Co(0001) (clean surface), O atom (bonded to H and C) of intact adsorbed HCOOH, adsorbed at a surface density of 1.19 × 10¹⁴ per cm² | RPBE ΔSCF on r2SCAN+rVV10 geometries | core-level O 1s binding energy (from the Fermi level, calibrated to one measured line) 533.29 eV
amorphous InGaZnO4 of low density (5.53 g/cm³), O atom (bonded to 2 Ga and 2 Zn; 2.51 Å from the defect) at interstitial H (charge -1; as H on metal; nearest metals Zn at 1.7 Å, Ga at 1.8 Å, Zn at 2.2 Å, Ga at 2.9 Å and Ga at 3.1 Å) | HSE06 on r2SCAN geometries (remark: such values missed their lab check; a learned potential made the glass; usually not the lowest form at this charge) | quadrupole coupling C_Q of ¹⁷O 4.43 MHz
the gas-phase dissociation InCl(OH)⁺ → InCl + OH⁺ | ωB97M-V//ωB97X-D3(BJ) (remark: not checked against measurements) | dissociation energy at 0 K 6.69 eV
substitutional N at the O site in a-InGaZnO with In:Ga:Zn = 3:1:1, threefold O site in the pristine host, with Ga at 1.83 Å and In at 2.07 and 2.20 Å | DD-PBE0 (remark: a learned potential made the glass; not checked against measurements, and a related check on crystals missed; a single hole may be bound too weakly; one site in one model) | transition level below conduction band (+1/0) 1.00 eV | transition level below conduction band (0/-1) 0.48 eV | transition level above valence band (+1/0) 1.97 eV | transition level above valence band (0/-1) 2.49 eV
OH-terminated amorphous Al2O3 (7.2 OH nm⁻²), Mo(CO)6 adsorbed on a full inhibitor layer of CF3COOH (bound by CF3COOH + OH* → C2O2F3* + H2O; 3.6 per nm²), less one molecule per cell,, A = 1.11 nm² per cell | rev-vdW-DF2//r2SCAN+rVV10 (remark: not checked against measurements; one patch of a glass that a learned potential made; the slab has a lower form) | molecular adsorption energy (negative if bound) -0.78 eV
the gas-phase dissociative ionization e⁻ + Zr(NH2)2 → Zr(NH2) + NH2⁺ + 2 e⁻ | ωB97M-V//ωB97X-D3(BJ) (remark: not checked against measurements; a ground state's spin is unsure; spin-contaminated) | thermochemical threshold energy at 0 K 15.35 eV
amorphous Ga-Zn-O with Ga:Zn = 5:1, O atom (bonded to 2 Ga and 1 Zn; 3.64 Å from the defect) at interstitial H (charge -1; as a hydroxyl; nearest metals Ga at 2.3 Å, Zn at 2.8 Å, Ga at 3.0 Å, Ga at 3.1 Å and Ga at 3.1 Å) | LAK on r2SCAN geometries (remark: such values missed their lab check; a learned potential made the glass; metals trap two of the electrons, and in HSE06 such forms are almost never as stable as charge +1) | quadrupole coupling C_Q of ¹⁷O 4.70 MHz
HfZrO4 in Cmmm, Sc on the Hf site (Sc_Hf), chemical potentials referenced to the elemental phases | r2SCAN with HSE06 band edges (remark: not checked against measurements) | formation energy with Fermi level in mid gap 0.84 eV | most stable charge with Fermi level in mid gap -1 e
isolated neutral Sc–Rb atom pair, lowest-energy state found, with respect to the isolated atoms | scalar-relativistic LDA (remark: not checked against measurements) | interaction energy (2 Å apart) 2.759 eV | interaction energy (2.2 Å apart) 1.095 eV | interaction energy (2.4 Å apart) 0.295 eV | interaction energy (2.6 Å apart) -0.134 eV | interaction energy (2.8 Å apart) -0.384 eV | interaction energy (3 Å apart) -0.518 eV
SiMe3(OH) adsorbed on α-cristobalite SiO2(101) with 2.4 OSiMe3 and 2.4 OH per nm², 0.61 intact molecules per nm² | r2SCAN+rVV10 (remark: not checked against measurements; distant slab atoms move, so it may depend on the cell's size; one of several forms of this termination) | adsorption energy (negative if bound) -0.71 eV
amorphous Ga-Zn oxide (Ga:Zn = 2:1), O atom (bonded to 2 Ga and 1 Zn at 1.83 to 1.96 Å), defect-free, quenched sample 1 | HSE06 on r2SCAN geometries (remark: such values missed their lab check; a learned potential made the glass) | quadrupole coupling C_Q of ¹⁷O 6.69 MHz
gaseous GePh4 | PBE0-D3(BJ) | dipole moment 0.01 D | HOMO energy -7.12 eV | calculated HOMO-LUMO gap 6.39 eV | zero-point energy 956.9 kJ/mol | standard entropy at 298 K 628 J/(mol K) | harmonic wavenumber of the strongest infrared band 723 cm-1
a free-standing (112) film of 8 cation layers cut from tetragonal (P42/nmc) ZrO2, indexed on a 3.6 × 3.6 × 5.2 Å cell, with 1 H2O taken up on each face per 37 Å² cell | PBEsol on r2SCAN+rVV10 geometries (remark: not checked against measurements; it may have no barrier to the lower form; only metastable) | energy relative to the bulk monoclinic (P21/c) phase and free H2O at 0 K 261.8 meV per cation
an antiparallel bilayer of HfS2 in AbC AcB stacking, at +4% biaxial strain, sites lettered from the bottom, anions in capitals | r2SCAN+rVV10 (remark: not checked against measurements) | valence band maximum relative to the vacuum above (at 0.29 of the way from Γ to K) -6.807 eV | share of the valence band maximum on layer 1 from the bottom 49 % | share of the valence band maximum on layer 2 from the bottom 51 % | conduction band minimum relative to the vacuum above (at M) -4.959 eV | share of the conduction band minimum on layer 1 from the bottom 55 % | share of the conduction band minimum on layer 2 from the bottom 45 %
CH2CCH* fragmentation step giving CH2C* + CH* on an Al3Sc(111) slab with an Al/Sc mixed termination | RPBE//rev-vdW-DF2 | activation barrier from the adsorbed reactant 1.00 eV
the reaction Co(Cp)* → Co* + (Cp)* on Co/Si-terminated CoSi(100) | harmonic transition-state theory on RPBE//rev-vdW-DF2 (remark: a much lower path may exist; DFT didn't follow the whole path) | log10 of the forward rate constant in s⁻¹ (200 °C) -9.6 | log10 of the forward rate constant in s⁻¹ (300 °C) -5.5 | log10 of the forward rate constant in s⁻¹ (400 °C) -2.7 | log10 of the backward rate constant in s⁻¹ (300 °C, per site at unit coverages) 8.2
the gas-phase reaction WO2F → WOF + O | r2SCAN+rVV10//PBE0-D3(BJ) (remark: not checked against measurements) | reaction enthalpy at 298 K 705.7 kJ/mol
the aqueous cleavage of the Ge-Ge bond of GeH(GeH3)F-GeH3 (a cluster model of germanium) by water, 3 further explicit waters, in pure water, associative path | ωB97M-V/C-PCM//B3LYP-D4 (remark: this method missed its lab check; ωB97M-V's barriers for Ge and SiGe are far above those from measured etch rates) | Gibbs energy barrier at 25 °C (largest rise from the reactants or any minimum reached first) 152.8 kJ/mol | log10 of the Eyring rate per bond in s⁻¹ (25 °C, in pure water) -14.0
rutile GeO2 in P42/mnm, Al on Ge's site, charge 0, spin 1/2, about Cs symmetry, nucleus: O with 3 Ge at 1.86 to 1.92 Å, 2.65 Å from the atom with the most spin, mean of 2 alike | DD-PBE0 on HSE06 geometries | isotropic ¹⁷O hyperfine coupling a -1.68 MHz | axial ¹⁷O hyperfine coupling b (A∥ = a + 2b) -4.05 MHz | quadrupole coupling eQVzz/h of ¹⁷O 7.59 MHz | net spin on the atom (in its Voronoi cell) 0.019 electrons
SiH3I(a) → SiH3(a) + I(a) on the Mo(111) facet | optB88-vdW//rev-vdW-DF2 (remark: the same calculation in rev-vdW-DF2 missed its lab check; it probably has a faster way to split; no saddle, as the path falls straight to the products; a reactant or product has no intact minimum) | energy of the proposed path's top relative to the gas-phase reactant -2.23 eV
CH3CHC(O)CHCHCHCH(a) → CH3CHC(O)CHCHCHC(a) + H(a) on the Ir(111) facet | harmonic transition-state theory on rev-vdW-DF2 (remark: this method missed its lab check on barriers) | log10 of the forward rate constant in s⁻¹ (200 °C) 8.7 | log10 of the forward rate constant in s⁻¹ (300 °C) 9.5 | log10 of the forward rate constant in s⁻¹ (400 °C) 10.1 | log10 of the backward rate constant in s⁻¹ (300 °C, per site at unit coverages) 8.2
wurtzite AlN, C on the N site paired with an Al vacancy defect (C_N–Vac_Al), charge state -2 | DFT-r2SCAN (remark: such values missed their lab check) | initial-state N 1s binding-energy shift from the perfect crystal (mean over 3 atoms 2.6 Å from the defect's centre) -2.18 eV | initial-state N 1s binding-energy shift from the perfect crystal (mean over 3 atoms 3.8 Å from the defect's centre) -0.56 eV | initial-state N 1s binding-energy shift from the perfect crystal (one atom 4.1 Å from the defect's centre) -0.98 eV
gas-phase dissociative ionization e⁻ + Pt(MeCp) → Pt⁺ + MeCp + 2 e⁻ | PBE0-D3(BJ)//ωB97X-D3(BJ) (remark: not checked against measurements) | thermochemical threshold energy at 0 K 11.61 eV
Si2H6* on O-precovered Ru(0001), 5.9 O nm⁻², in-plane cell area 1.02 nm² | r2SCAN+rVV10//rev-vdW-DF2 (remark: the same calculation in rev-vdW-DF2 missed its lab check on clean surfaces; an adsorbate has partly split; it may split as it lands) | adsorption energy (negative if bound) -4.63 eV
amorphous multicomponent oxide with In, Ga and Zn cations in a mole ratio of 2:1:1, Zn atom (bonded to 4 O; to 5 O without the defect; 3.87 Å from the defect) at an O vacancy (charge 0; the missing O was bonded to 1 In, 1 Ga and 1 Zn; nearest metals Zn at 1.5 Å, Ga at 1.7 Å, In at 2.1 Å, Ga at 2.9 Å and Zn at 3.5 Å) | HSE06 on r2SCAN geometries (remark: such values missed their lab check; a learned potential made the glass) | quadrupole coupling C_Q of ⁶⁷Zn -23.7 MHz
a Si dangling bond (backed by two Si and one O) near the interface of Al2O3 on Si(001), 0.6 Å into the Si from interface 1, the upper (001) face of Si against Al2O3, total charge 0, reaction: Si-H + HF → Si-F + H2 | RPBE (remark: one path at one site in one model; not checked against measurements) | forward barrier 1.41 eV | reverse barrier 1.24 eV | reaction energy (final less initial state) 0.17 eV
clean Ru(0001) compared with amorphous SiO2 with an OH density of 4.1 nm⁻², initial uptake of (ethylcyclopentadienyl)(pyrrolyl)ruthenium after the inhibitor aniline (100 Pa; a layer with a one-molecule gap in each cell wherever it stays), precursor partial pressure 10 Pa | transition-state theory on rev-vdW-DF2//r2SCAN+rVV10 (no better than guessing on published processes) (remark: this method missed its lab check on sticking probabilities; first steps on ideal surfaces, not a film's selectivity; one patch of a glass that a learned potential made; the limits are for a further step that takes 1 s or no time; the slab has a lower form; this approach missed its lab check on selectivity; uptake on Ru(0001) may be too high; uptake on SiO2 is rough) | lower limit of log10 of the uptake rate on Ru(0001) over that on SiO2 (150 °C) 0.0 | upper limit of log10 of the uptake rate on Ru(0001) over that on SiO2 (150 °C) 6.9
P4mm BaTiO3(001) slab between two SrO-terminated SrRuO3(001) electrodes held at the same potential, 17 cation planes thick, ending in TiO2, at -0.6% biaxial strain, cubic perovskite SrRuO3 strained to fit the film, abrupt single-domain model, at the interface that the polarization points away from | r2SCAN+rVV10 (remark: not checked against measurements) | areal density of contacts from the film's Ti to the electrode's Sr 25.7 per nm² | shortest length of contacts from the film's Ti to the electrode's Sr 3.39 Å | mean length of contacts from the film's Ti to the electrode's Sr 3.39 Å | areal density of contacts from the film's Ba to the electrode's Sr 6.4 per nm² | shortest length of contacts from the film's Ba to the electrode's Sr 3.91 Å | mean length of contacts from the film's Ba to the electrode's Sr 3.91 Å
wz-Al0.83Sc0.17N with a cation-site La concentration of 2.08%, σ = 0, single SQS configuration, Al39Sc8LaN48 | DFT-HSE06 (remark: the same calculation in r2SCAN+rVV10 missed its lab check) | electromechanical coupling kt² 12.2 %
the reaction NbH3Cp2* → NbH2Cp2* + H* on Si-terminated NbSi2(10-12) precovered with 4.9 I per nm², 2.05 nm² cell | r2SCAN+rVV10//rev-vdW-DF2 (remark: the same calculation in rev-vdW-DF2 missed its lab check on clean surfaces' barriers; the surface itself rearranges; the barrier may be far too high, as the path may not begin at the reactant's lowest pose; the layer rearranges into a higher form than its reference, and a lower one may exist) | activation barrier from the adsorbed reactant 2.17 eV
gas-phase reaction C6H5NH2 + cyclo[OSiH2OSiH2OSiH2OSiH2] → C6H5NHSiH2OSiH2OSiH2OSiH2OH, second reactant: a molecular model of a siloxane ring of four Si; surface modeled: silica | ωB97X-D3(BJ) | H-N distance (broken bond, in the product) 3.91 Å | H-N Mayer bond order (broken bond, in the product) 0.00 | H-O distance (new bond in the product) 0.97 Å | H-O Mayer bond order (new bond in the product) 0.91 | Si-N distance (new bond in the product) 1.73 Å | Si-N Mayer bond order (new bond in the product) 1.09
LaF3(0001), reaction La* + 3 F* + H2(g) → La vacancy + LaHF2(g) + HF(g) at a top La atom (originally bonded to 9 F), 1.33 nm² cell | rev-vdW-DF2//r2SCAN+rVV10 (remark: r2SCAN+rVV10 missed its lab check on which materials etch) | overall reaction energy per atom removed 7.81 eV